DFT results

InGa$_{5}$As$_{6}$ [P31m, no. 157] / DFT-PBEsol / compression modulus 67 GPa
GeF$_{4}$ [I$\bar{4}$3m, no. 217] / rVV10 (remark: without LO-TO splitting) / highest optical phonon frequency at Γ 699 1/cm
BiInTe$_{2}$ [R$\bar{3}$m, no. 166] / DFT-PBEsol / compression modulus 38 GPa
Ir$_{3}$In$_{2}$Al [P4/mmm, no. 123] / DFT-PBEsol / compression modulus 213 GPa
Zr$_{3}$Nb$_{3}$Ir$_{2}$ [R32, no. 155] / MACE-MPA-0 (machine-learned potential) / minimum optical phonon frequency ω$_{min}$ at the Γ point (imaginary modes negative) 55.94 1/cm
ZrNb2C2 [Immm] / DFT-r2SCAN / electrical resistivity at 300 K 17.6 μΩ cm
Mg$_{2}$SeTe [P3m1, no. 156], under an applied pressure of 4.5 GPa / DFT-r2SCAN / atomic volume 27.3 Å³/atom
CsRhF$_{6}$ [R$\bar{3}$, no. 148] / HISS / atomic volume 19.0 Å³/atom
MnP-type PdSi [Pnma], -3.6% uniaxial strain along [001] / DFT-PBEsol / electronic DOS in a window of about ±0.2 eV centered on the Fermi energy 0.248 states/eV per atom / strain energy per atom 6.677 meV/atom / uniaxial stress (tension positive) -4.132 GPa
InAl$_{2}$NP$_{2}$ [Imm2, no. 44] / r2SCAN+rVV10 / electron effective mass m* 0.19 m_e
Zn$_{3}$Ga$_{2}$O$_{6}$ [R3m, no. 160] / DFT-PBEsol / minimum optical phonon frequency ω$_{min}$ at the Γ point (imaginary modes negative) 55.43 1/cm
Sr$_{2}$IrH$_{5}$ [I4mm, no. 107] / rSCAN (remark: doubtful) / electron effective mass m* 0.91 m_e
ScNiAl [P-62m] / PET-OMat-S (machine-learned potential) / stiffness matrix element C44 70.85 GPa / Poisson's ratio (Hill) 0.316 / v$_{L}$ (polycrystal) 6.021 km s⁻¹ / polycrystalline transverse sound velocity 3.125 km s⁻¹ / Debye temperature from elastic constants 414.2 K
Y$_{2}$PdPtAu$_{2}$Ag$_{2}$ [C222, no. 21] / DFT-r2SCAN / atomic volume 18.7 Å³/atom
RbLiZnSe$_{2}$ [I$\bar{4}$m2, no. 119] / SCAN0 / calculated E$_{g}$^dir 3.898 eV
delafossite AgInO$_{2}$ / DFT-PBEsol / E$_{form}$ -1.07 eV atom⁻¹
2H-MoTe2 [P63/mmc], -2% biaxial strain in the (0001) plane / DD-PBE0 / calculated band gap 0.99 eV [expt.: unstrained MoTe2 (P63/mmc): band gap = 1.0 eV (indirect, bulk)]
Zn2GeSiN4 [I-42m], -3% uniaxial strain along [001], other dimensions held / DFT-PBEsol / strain energy per atom 9.923 meV/atom / uniaxial stress (tension positive) -9.232 GPa
W$_{3}$Se$_{2}$Te$_{4}$ [P3m1, no. 156] / rVV10 / atomic volume 25.4 Å³/atom
Ru$_{2}$Co$_{2}$Ni [P2/m, no. 10], biaxially strained by -3% in the (001) plane / DFT-r2SCAN (remark: without LO-TO splitting) / highest optical phonon frequency at Γ 281 1/cm
CdZn$_{2}$S$_{3}$ [I$\bar{4}$m2, no. 119], biaxially strained by +3% in the (001) plane / MN12-L / calculated band gap 1.93 eV
α-Ta$_{2}$C / MS-PBEl / electronic DOS in a window of about ±0.4 eV centered on the Fermi energy 0.263 states/eV per atom
Zn$_{3}$BN$_{3}$ [P4/mmm, no. 123] / DFT-r2SCAN / minimum optical phonon frequency ω$_{min}$ at the Γ point (imaginary modes negative) 81.46 1/cm
Ga$_{2}$S$_{2}$Se [Cc, no. 9] / rSCAN / calculated E$_{g}$^dir 2.129 eV